Calculated properties

Crystal  Case  Theory  Average length of the bonds undergoing the stretching vibration [angstrom]
α-cristobalite SiO2(101) surface with 4.9 single silanol groups per nm²  band of the Si-O stretch of O bonded to Si and Ta (mixed with the motion of the slab's own bonds; one mode per cell) at the reacting site before the step Ta-O-H* + HfCl4 → Ta-O-HfCl3* + HCl (earlier: TaCl5 binds at O-H and loses Cl as HCl, then H2O replaces the grafted group's Cl with OH, releasing HCl (four times)), 1.6 nm² surface cell  rev-vdW-DF2  1.619